According to r2SCAN+SOC, TaMo2C (P63/mmc) has a near-Fermi-level density of states (DOS, window half-width ≈ 0.2 eV) of 0.684 states/eV per atom. According to DFT-r2SCAN, SnNiCuAg(100) (Ama2) (8.7 Å film) has a near-Fermi-level density of states (DOS, window half-width ≈ 0.2 eV) of 0.439 states/eV per atom. According to SG4, InAu3Mg4(10-10) (R-3m) (6.8 Å film) (remark: doubtful: the cells may differ in a second way, such as a distortion that only some of them made, so their differences needn't come from the stated change) has a near-Fermi-level density of states (DOS, window half-width ≈ 0.2 eV) of 0.372 states/eV per atom. At the DFT-PBEsol level, the (10-10) surface of CrFe3Sb4 (P-3m1) (3.4 Å film) shows a near-Fermi-level density of states (DOS, window half-width ≈ 0.2 eV) of 0.832 states/eV per atom, a degree of spin polarisation around E_F of -49.53 % and a largest local spin magnetic moment μ_spin of 3.564 μB. At the DFT (LDA) level, Al5Cu(110) (Pmmm) (6.7 Å film) shows a near-Fermi-level density of states (DOS, window half-width ≈ 0.2 eV) of 0.465 states/eV per atom. At the DFT-PBEsol level, Sn2Au2Ba(100) (P4/nmm) (4.8 Å film) (remark: doubtful) shows a near-Fermi-level density of states (DOS, window half-width ≈ 0.2 eV) of 0.514 states/eV per atom. At the DFT-HSE06 level, NiCo2W(100) (I4/mmm) (7.2 Å film) shows a near-Fermi-level density of states (DOS, window half-width ≈ 0.2 eV) of 0.709 states/eV per atom. According to DFT-r2SCAN, TaSi2C3(11-20) (P3m1) (8.5 Å film) has a near-Fermi-level density of states (DOS, window half-width ≈ 0.2 eV) of 0.313 states/eV per atom. At the TM level, marcasite-type RuN2(100) (8.1 Å film) shows a near-Fermi-level density of states (DOS, window half-width ≈ 0.2 eV) of 0.468 states/eV per atom. According to DFT-HSE06, CdZr(001) (P4/nmm) (8.9 Å film) has a near-Fermi-level density of states (DOS, window half-width ≈ 0.2 eV) of 1.148 states/eV per atom. According to DFT-r2SCAN, Ag3Au2Y3 (P-62m) has a near-Fermi-level density of states (DOS, window half-width ≈ 0.2 eV) of 0.549 states/eV per atom. According to WC, the (110) surface of Ta5VMo4 (P4/mmm) (4.5 Å film) (remark: doubtful) has a near-Fermi-level density of states (DOS, window half-width ≈ 0.2 eV) of 1.302 states/eV per atom. According to DFT-PBEsol, Al2IrV(110) (Fm-3m) (6.4 Å film) has a near-Fermi-level density of states (DOS, window half-width ≈ 0.2 eV) of 0.839 states/eV per atom, a degree of spin polarisation around E_F of 52.83 %, a largest local spin magnetic moment μ_spin of 2.101 μB, an E_MCA (positive: easy axis, negative: easy plane) of -0.283 meV atom⁻¹, a magnetocrystalline anisotropy constant times film thickness, K·t (positive for an easy axis) of -2.109 mJ/m² and a local orbital moment on the most magnetic species of 0.042 μB. According to DFT-PBEsol, Al4Ru5Cr(110) (P4/mmm) (8.4 Å film) has a near-Fermi-level density of states (DOS, window half-width ≈ 0.2 eV) of 0.943 states/eV per atom, a degree of spin polarisation around E_F of 12.27 % and a largest local spin magnetic moment μ_spin of 1.353 μB. At the DFT-PBEsol level, Hf4VN4 (I4/m) shows a near-Fermi-level density of states (DOS, window half-width ≈ 0.2 eV) of 0.382 states/eV per atom. According to DFT-r2SCAN, a (110) film of ThSe (about 10 Å thick, with Hf for the outermost Th) has a near-Fermi-level density of states (DOS, window half-width ≈ 0.2 eV) of 0.590 states/eV per atom.